First-principles data

Task: estimate the r²SCAN result for the (1 1 0) surface plane of Y₂SbTe₂ in Ibam, orthorhombic.
Answer: γ_surf 0.6 J/m2

Q: What does r²SCAN give for the (331) surface of Sb2O3 in Fd-3m?
A: The γ_surf is 0.1 J/m2.

Q: What does r²SCAN give for the (0 0 1) surface plane of lithium iron cobalt arsenide Li₈Fe₇CoAs₈ in P4̄m2, tetragonal?
A: The γ_surf is 0.4 J/m2.

Q: What does r²SCAN give for the (0 1 1) surface plane of titanium oxide Ti₂O₃ in Immm, orthorhombic?
A: The γ_surf is 1.1 J/m2.

Task: estimate the r²SCAN result for the (1 1 0) surface plane of rutile NbO₂.
Answer: γ_surf 1.1 J/m2

Task: estimate the r²SCAN result for the (0 1 1) surface plane of iron niobium oxide Fe₃NbO₆ in Cc, monoclinic (remark: may be polar).
Answer: γ_surf 0.8 J/m2

Q: What does r2SCAN+rVV10 give for the (101̄2) surface plane of Cd₃Sb₂S in P6̄m2, hexagonal?
A: The γ_surf is 0.4 J/m2.

Q: What does r²SCAN give for the (0 1 0) surface plane of manganese iron boride MnFeB in C2/m, monoclinic?
A: The γ_surf is 2.7 J/m2.

Task: estimate the r2SCAN+rVV10 result for the (1 1 0) surface plane of Ag₃CuTeS in P2₁, monoclinic (remark: perhaps lowered by a distortion).
Answer: γ_surf 0.5 J/m2

Q: What does r²SCAN give for the (1 0 1) surface plane of intermetallic MoNi in P4/nmm, tetragonal (no spin)?
A: The γ_surf is 2.8 J/m2.

Q: What does r2SCAN+rVV10 give for the (101) surface of MnGeSb2 in I-42d (remark: perhaps lowered by a distortion)?
A: The γ_surf is 0.7 J/m2.

Q: What does r²SCAN give for the (1 3 0) surface plane of intermetallic Ti₅NbNi₄ in P4/m, tetragonal (no spin)?
A: The γ_surf is 2.0 J/m2.

Q: What does r2SCAN+rVV10 give for the (3 3 1) surface plane of cadmium zinc telluride Cd₃ZnTe₄ in P4̄3m, cubic?
A: The γ_surf is 0.5 J/m2.

Q: What does r²SCAN give for the (0 0 1) surface plane of CaCO₃ in C222₁, orthorhombic?
A: The γ_surf is 0.2 J/m2.
In experiments on CaCO3 (R-3c), the surface energy is 0.23 J/m² (experimental).

Q: What does r²SCAN give for the (1 3 1) surface plane of titanium copper oxide Ti₄CuO₂ in Cmcm, orthorhombic?
A: The γ_surf is 1.9 J/m2.

Task: estimate the r2SCAN+rVV10 result for the (011̄5) surface plane of Mg₂Al₂C₂S in R3̄m, rhombohedral.
Answer: γ_surf 1.2 J/m2

Q: What does r²SCAN give for the (201) surface of HfFe4P2 in P42/mnm?
A: The γ_surf is 1.9 J/m2.

Task: estimate the r²SCAN result for the (0 0 1) surface plane of cerium tantalum nitride CeTaN₃ in Pnma, orthorhombic.
Answer: γ_surf 1.4 J/m2

Task: estimate the r²SCAN result for the (0 1 0) surface plane of La₃Mg₆Sb₇O₂₈ in P1̄, triclinic (remark: may be polar).
Answer: γ_surf 1.4 J/m2

Q: What does r²SCAN give for the (1 0 4) surface plane of intermetallic FeRhAl₂ in P4/mmm, tetragonal?
A: The γ_surf is 1.9 J/m2.

Task: estimate the r²SCAN result for the (211) surface of Fe9Si in I41/a.
Answer: γ_surf 2.7 J/m2

Task: estimate the r2SCAN+rVV10 result for the (111) surface of SiO2 in Cmc21 (remark: may be polar).
Answer: γ_surf 1.7 J/m2
When SiO2 (amorphous) is measured, the mean surface energy is 0.259 J/m² (296 K, surface enthalpy, dried precipitated silica gel, heat of solution calorimetry).

Task: estimate the r²SCAN result for the (12-30) surface of AlO(NO3) in P61.
Answer: γ_surf 0.4 J/m2

Task: estimate the r²SCAN result for the (011) surface of Cr2CoP3 in Pnma.
Answer: γ_surf 1.4 J/m2

Task: estimate the r²SCAN result for the (0 0 1) surface plane of manganese nickel copper nitride Mn₄Ni₂Cu₂N in I4/mmm, tetragonal.
Answer: γ_surf 1.5 J/m2

Task: estimate the r²SCAN result for the (101̄2) surface plane of φ-Mn₃Al₁₀.
Answer: γ_surf 1.5 J/m2

Q: What does r²SCAN give for the (1 1 1) surface plane of chromium iron phosphide CrFe₂P₃ in P2₁/c, monoclinic?
A: The γ_surf is 1.7 J/m2.

Task: estimate the GGA-PBEsol result for the (0 0 1) surface plane of potassium niobium molybdenum oxide KNbMoO₆ in P4bm, tetragonal (remark: may be polar).
Answer: γ_surf 0.6 J/m2

Task: estimate the GGA-PBEsol result for the (1 1 2) surface plane of intermetallic Co₂Be in I4/mcm, tetragonal.
Answer: γ_surf 2.9 J/m2

Q: What does r2SCAN+D4 give for the (1 0 1) surface plane of TeO₂ in I4̄2d, tetragonal?
A: The γ_surf is 0.4 J/m2.

Task: estimate the r²SCAN result for the (1 0 0) surface plane of ruthenium oxide RuO₂ in Pa3̄, cubic.
Answer: γ_surf 1.8 J/m2

Task: estimate the r²SCAN result for the (1 0 1̄) surface plane of AlPO₄ in P2, monoclinic (remark: may be polar).
Answer: γ_surf 1.9 J/m2